Simulation summary

Task: estimate the optB88-vdW result for Hf2GaSb3 [P-4m2] (at 3 GPa).
Answer: density of states within about 0.2 eV of the Fermi level 0.383 states/eV per atom

Task: estimate the PBEsol result for HfTaWMo [Pm, monoclinic] (on the lattice of TiTaWMo).
Answer: density of states within about 0.2 eV of the Fermi level 0.915 states/eV per atom, mean Fermi velocity 4.698 10⁵ m/s, Drude plasma energy (mean over directions) 7.062 eV and resistivity times mean free path, ρλ (mean over directions) 6.221 10⁻¹⁶ Ω m²

Q: What does PBEsol give for BaPtZn2Ga [I4mm]?
A: The density of states within about 0.2 eV of the Fermi level is 0.505 states/eV per atom, the Drude plasma energy (mean over directions) is 4.045 eV, the Drude plasma energy (in the basal plane) is 4.190 eV, the Drude plasma energy (along c) is 3.740 eV, the resistivity times mean free path, ρλ (mean over directions) is 17.90 10⁻¹⁶ Ω m² and the resistivity times mean free path, ρλ (in the basal plane) is 16.18 10⁻¹⁶ Ω m².

Task: estimate the PBEsol result for TaPt₂ [Cmcm, orthorhombic] (+0.75% uniaxial strain along [100]).
Answer: density of states within about 0.2 eV of the Fermi level 0.449 states/eV per atom, energy relative to the unstrained cell 1.079 meV/atom and uniaxial stress, positive in tension 2.764 GPa